DFT results

When 2D NbOCl2 (monolayer, NbOI2 prototype) (biaxial strain ε = +4%, zero polar displacement, lattice fixed to that of the polar phase) is calculated with HSE06 on r2SCAN+rVV10 geometries (remark: not checked against measurements), the energy relative to the polar form is 483.51 meV per 8-atom cell. We ran PBEsol on an NbOI2-type monolayer of NbOBr2 (at +4% strain along the halogen-bridged axis with the other axis held, in a form with no polar shift, on the polar form's lattice) (remark: not checked against measurements) and found that its energy relative to the polar form is 15.92 meV per 8-atom cell. We ran LDA on NbOI2-structured NbOI2 in the monolayer limit (biaxial strain ε = +2%, zero polar displacement, lattice fixed to that of the polar phase) (remark: not checked against measurements) and found that its energy relative to the polar form is 24.21 meV per 8-atom cell.